Calculated properties

TPSSh run on monoclinic ordered Ba0.5Sr0.25Ca0.25Se0.75S0.25 (C2/m), C2/m atomic arrangement with 50% mixed pairs (remark: doubtful: it includes the strain energy of another functional's geometry) finished: energy difference ΔE with respect to the Pm ordered configuration = 8.809 meV atom⁻¹
HSE06 run on orthorhombic Ti3MoCo2Si2Ge (Ima2) (remark: doubtful: it includes the strain energy of another functional's geometry) finished: energy difference ΔE with respect to the Pm ordered configuration = 1.934 meV atom⁻¹
HSE06 run on Co3RuNi4Si4 (Cm) (remark: doubtful: it includes the strain energy of another functional's geometry) finished: energy difference ΔE with respect to the Pm ordered configuration = -3.812 meV atom⁻¹
HISS run on rhombohedral Pb3GeSe4 (R-3m) (remark: doubtful: it includes the strain energy of another functional's geometry) finished: energy difference ΔE with respect to the Pm ordered configuration = -5.381 meV atom⁻¹
PET-OMat-S (machine-learned potential) run on triclinic ordered Ba0.5Sr0.5HBr2 (P1), P1 atomic arrangement with 50% mixed pairs finished: energy difference ΔE with respect to the Pm ordered configuration = 3.728 meV atom⁻¹